First-principles data

| crystal | space group | case | functional | remark | result |
|---|---|---|---|---|---|
| gaseous ZnCl2(PMe3) | - | name: dichloro(trimethylphosphine)zinc | binary-encounter-Bethe (BEB) theory on Hartree-Fock orbitals with an ωB97M-V threshold | not checked against measurements | Maxwellian EII rate coefficient at kT_e = 2 eV 4.5e-16 m³/s; Maxwellian EII rate coefficient at kT_e = 3 eV 3.8e-15 m³/s; Maxwellian EII rate coefficient at kT_e = 5 eV 2.6e-14 m³/s; Maxwellian EII rate coefficient at kT_e = 10 eV 1.4e-13 m³/s |
| Al at the fcc Cu Σ9 (221)[1-10] symmetric tilt GB | - | 1 solute atom per 0.77 nm² | r²SCAN | not checked against measurements | E(solute at its most stable site on either fracture surface) − E(solute on a substitutional site in bulk Cu) -0.15 eV |
| amorphous InGaZnO4 with a low mass density of 5.53 g cm⁻³ | - | O atom (bonded to 1 In, 2 Ga and 1 Zn; 3.92 Å from the defect) at an O vacancy holding one H (charge +1; as H on metal; the missing O was bonded to 2 In and 1 Zn; nearest metals In at 2.1 Å, In at 2.1 Å, Zn at 2.7 Å, Zn at 3.6 Å and Zn at 3.6 Å) | HSE06 on r2SCAN geometries | such values missed their lab check; a learned potential made the glass | ¹⁷O QCC (C_Q) 4.19 MHz |
| one Ne atom on free-standing monolayer 1H-MoS2 with O in place of one S of the upper face | - | - | transition-state theory on rev-vdW-DF2 on r2SCAN+rVV10 geometries | not checked against measurements; bonds of the sheet break open; new bonds form within the sheet; assumes that the spin changes freely; rough, by a factor of ten or more; no tunnelling | log10 of the permeation rate per pore in s⁻¹ from the gas at 1 bar and 25 °C -136.7; log10 of the permeation rate per pore in s⁻¹ from the gas at 1 bar and 400 °C -57.0 |
| perovskite SrHfO3 with 1 Si for Hf in 8 formula units | - | stress-free, space group R-3 | r2SCAN+rVV10 | not checked against measurements | Δr_max(O) from the ideal site 0.50 angstrom |
| gas-phase reaction Fe(nacnac)2 → Fe(nacnac) + nacnac | - | nacnac: N,N'-dimethyl-2,4-pentanediiminato | ωB97M-V//PBE0-D3(BJ) | not checked against measurements; a ground state's spin is unsure | bond dissociation enthalpy (BDE) at 298 K 429.9 kJ/mol; G(products) − G(reactants) at 298 K and 1 bar 365 kJ/mol; G(products) − G(reactants) at 500 K and 1 bar 320 kJ/mol; G(products) − G(reactants) at 700 K and 1 bar 275 kJ/mol |
| amorphous indium gallium zinc oxide with an atomic ratio of In:Ga:Zn = 3:1:1 | - | O atom (bonded to 2 In and 1 Ga; 3.03 Å from the defect) at an O vacancy (charge 0; the missing O was bonded to 2 In and 2 Zn; nearest metals In at 1.8 Å, Zn at 2.0 Å, Zn at 2.1 Å, In at 2.4 Å and Zn at 3.2 Å) | HSE06 on r2SCAN geometries | such values missed their lab check; a learned potential made the glass; the sign means little, as η is near 1 | ¹⁷O QCC (C_Q) 1.92 MHz |
| beta-gallium oxide | C2/m, #12 | sodium incorporated on the gallium sublattice, ground-state configuration in each charge state | HSEsol | not checked against measurements | (-/0) thermodynamic transition level above the valence band edge 1.46 eV; linear pressure coefficient of ε(0/-1) − E_VBM 3 meV/GPa; pressure coefficient of EC − ε(0/-1) 41 meV/GPa |
| reaction MoH2Cp2(g) + 2 SiH3CH3(g) → MoSi2(s) + 6 C2H2(g) + 6 H2(g) | - | - | rev-vdW-DF2 | this method missed its lab check, putting depositions too far uphill | E_elec(products) − E_elec(reactants) 12.93 eV; Gibbs reaction energy at 200 °C, all gases at 1 bar each 5.90 eV; Gibbs reaction energy at 300 °C, all gases at 1 bar each 4.65 eV; Gibbs reaction energy at 400 °C, all gases at 1 bar each 3.38 eV |
| gas-phase reaction Al(CH3CH(CH3)O)(CH3)2 + Si(NH2)4 → Al(NHSi(NH2)3)(CH3)2 + CH3CH(CH3)OH | - | second reactant: a molecular model of an amino group; surface modeled: silicon nitride | CCSD(T)//ωB97X-D3(BJ) | not checked against measurements; the new group bends back onto the metal, which a surface may not allow | ΔH of reaction at 298 K -12.6 kJ/mol |
| Mg3Pt | P63/mmc, #194 | r²SCAN geometry | LAK + Boltzmann transport with a constant mean free path | the same calculation in r2SCAN missed its lab check | single-band carrier concentration at 295 K from the absolute value of the mean RH 35.8 ×10²² cm⁻³; Hall mobility per nm of mean free path at 295 K 0.158 cm²/Vs |
| gaseous BH(NH2) | - | name: amidohydridoboron | ωB97X-D3(BJ) | - | q_Hirshfeld(B) 0.05 e; Hirshfeld atomic charge of the terminal H on the B centre -0.06 e; amido ligand charge (Hirshfeld) 0.01 e; Hirshfeld spin population ρ_spin(B) 0.82; Hirshfeld spin population on the terminal H atom bonded to the central B 0.07; Hirshfeld ρ_spin(NH2) 0.11 |